r2SCAN+D3(BJ)-ATM run on InAl3PAs3 (P3m1), neutral As vacancy (site 2 of 3), 32-atom cell (remark: doubtful: the moment doesn't fit the electron count, so bands are partly filled on this k-mesh) finished: net spin moment of the cell = 0.778 μB, largest spin moment on one atom = 0.083 μB
GAM run on HfTe2 (C2/m, no. 12) finished: density of states within about 0.4 eV of the Fermi level = 0.264 states/eV per atom
r2SCAN+SOC run on Ag5In2Sn (Pmmm, no. 47), Zn_{In}, dopant: Zn, 25% finished: density of states within about 0.4 eV of the Fermi level = 0.292 states/eV per atom
vdW-DF-C09 run on Mg2RuH6 (Fm-3m, no. 225), (111) facet, 3.8 Å thick finished: electron affinity = 1.85 eV
r2SCAN run on NiSi (Pmmn, no. 59), Al_{Si}, dopant: Al, 6.25% finished: density of states within about 0.4 eV of the Fermi level = 0.232 states/eV per atom
PET-OMAD-S (machine-learned potential) run on A15 W3Si, Al_{Si}, 1-in-8 replacement finished: substitution energy = 0.19 eV
HISS run on Pb2CdO2I2 (C2/m, no. 12) finished: calculated band gap = 3.37 eV
optB88-vdW run on Ta2W (P-3m1, no. 164), (10-11) facet, 9.2 Å thick finished: density of states within about 0.2 eV of the Fermi level = 1.046 states/eV per atom
r2SCAN run on Sc3AsS2 (P-3m1), P substituting for As, 1 in 4 finished: substitution energy = -0.35 eV
HSE06 run on Ta15W (Pm-3m, no. 221), Zr_{Ta} (site 1 of 4), 1-in-30 replacement finished: substitution energy = 0.59 eV
r2SCAN run on LaY2Ni2Au2 (P-1) finished: density = 8.950 g/cm³, mean distance to the nearest neighbour = 2.644 Å, lattice constant a = 5.756 Å, lattice constant b = 7.738 Å, lattice constant c = 8.025 Å, mean distance from La to its 8 nearest neighbours = 3.047 Å
PBEsol run on Nb2Te3 (C2/m, no. 12), (010) facet, 7.3 Å thick finished: work function = 4.60 eV
HSE06 run on Cs2PdTeO6 (P-3m1, no. 164), (11-20) facet, 9.6 Å thick finished: calculated smallest direct gap = 3.432 eV
rMS-RPBEl run on Y2Ir3Rh (R-3m), neutral Ir vacancy, 24-atom cell, from the pure elements (remark: doubtful: it includes the strain energy of another functional's geometry) finished: formation energy = 2.52 eV
MS-B86bl run on CeIrSb (Pnma, no. 62), (010) facet, 9.1 Å thick (remark: doubtful: the gap is so narrow that the bands may be crossed or inverted) finished: calculated smallest direct gap = 0.016 eV
HISS run on Mg2BN2Br, (010) film, approximately 10 Å thick finished: ionization potential = 6.39 eV
LDA run on Ta5W (Cmmm, no. 65) finished: density of states within about 0.2 eV of the Fermi level = 1.141 states/eV per atom
PET-OMat-S (machine-learned potential) run on FeCoHfSi2 (I-4m2, no. 119) finished: formation energy = -0.69 eV/atom
PET-OMat-S+D3(BJ) (machine-learned potential) run on ordered In0.5Ga0.5Se0.875Te0.125 (Pm, no. 6), Pb_{In} (site 1 of 4), 1-in-8 replacement finished: substitution energy = 1.03 eV
rMGGAC run on MgTe, (010) film, approximately 14 Å thick finished: electron affinity = 2.93 eV
HSE06+D3(BJ) run on Ca2FeO3Br (P4/nmm), sheet, 2 layers (remark: not the ground state; doubtful) finished: calculated band gap = 1.21 eV
PBEsol run on Zr5In3 (Fmmm, no. 69) finished: bulk modulus = 102 GPa
r2SCAN+D3(BJ)-ATM run on KInGe2O6 (C2/c, no. 15), S_{O} (site 2 of 3), 1-in-24 replacement finished: calculated widest gap near the Fermi level = 2.557 eV, calculated gap between filled and empty levels = 2.557 eV
PBEsol run on α-SrSiO3 (C2/c), Mn substituting for Si (site 2 of 2), 1 in 6 finished: substitution energy = 4.72 eV